DFT results

revPBE+D3(BJ) predicts that the (11-20) surface of LaLuCO (R3m) (3.6 Å film) has an ionization energy of 2.12 eV. HSEsol predicts that a sheet of CdCl2 (under +0.8% of biaxial strain in its plane) has an ionization energy of 8.96 eV. MS2 predicts that the (110) surface of Pb2SSe (P4/mmm) (6.0 Å film) has an ionization energy of 4.53 eV. rev-vdW-DF2 gives a 2D sheet of GeBi2Te4 (No. 160) (layer count 1) (remark: doubtful) an ionization energy of 4.81 eV. DFT (PBEsol) predicts that the (11-20) surface of GaAl2P3 (P3m1) (9.6 Å film) has an ionization energy of 5.57 eV. DFT (PBEsol) predicts that the (100) surface of InGaAs2 (Pmn21) (12.4 Å film) has an ionization energy of 5.00 eV. DFT (PBEsol) gives 6H-ZnS(10-10) (No. 186) (4.3 Å thick film) an ionization energy of 4.88 eV. As measured, ZnS (phase not stated) has an ionisation energy of 7.5 eV. DFT-LDA gives the (001) surface of beta-RuP4 (P-1) (11.6 Å film) an ionization energy of 5.19 eV. HSE06 hybrid DFT gives a sheet of As4Se3S3 (remark: doubtful) an ionization energy of 6.40 eV. HSE06@PBE predicts that ordered In0.5Ga0.5N(010) (No. 8) (15.1 Å thick film) has an ionization energy of 6.26 eV. DFT (PBE) gives the (10-10) surface of wurtzite InN (P63mc) (6.1 Å film) an ionization energy of 5.28 eV. HSE06@PBE predicts that CaO(001) (14.5 Å thick film) has an ionization energy of 5.34 eV. DFT (PBEsol) predicts that the (11-20) surface of rhombohedral LaAlO3 (R-3c) (10.7 Å film) has an ionization energy of 6.30 eV. DFT (PBEsol) gives the (110) surface of In2PAs (I-42d) (8.6 Å film) an ionization energy of 5.03 eV. revPBE+D3(BJ) gives wurtzite CdTe(11-20) (No. 186) (14.0 Å thick film) an ionization energy of 4.91 eV. In the lab, CdTe (F-43m) shows an ionisation energy of 5.8 eV. PW91 predicts that hexagonal LaCl3(0001) (4.4 Å thick film) has an ionization energy of 8.32 eV. r2SCAN meta-GGA gives ordered AlP0.5Sb0.5(11-20) (No. 160) (12.4 Å thick film) an ionization energy of 5.10 eV. DFT (PBEsol) gives the (11-20) surface of InAlO3 (R3c) (10.4 Å film) an ionization energy of 6.67 eV. DFT (PBE) predicts that ordered Si0.5Ge0.5O2(100) (No. 4) (4.4 Å thick film) has an ionization energy of 8.27 eV. HSE03 gives In2GaAs3(100) (No. 119) (4.2 Å thick film) an ionization energy of 5.34 eV. vdW-DF-cx gives hexagonal-diamond Ge(0001) (H-passivated thin film, t = 6.6 Å) an ionization energy of 4.53 eV. PBE+D3(BJ) predicts that the (11-20) surface of Al3P2As (P3m1) (3.9 Å film) has an ionization energy of 5.88 eV. RPBE predicts that a film, in (010) orientation, of InAl2P3 (≈12-Å-thick layer, film plane {110} in the underlying cubic frame, outermost P exchanged for Sb) has an ionization energy of 4.47 eV. HSE06@PBE gives a sheet of Sn2SeS3 an ionization energy of 7.03 eV.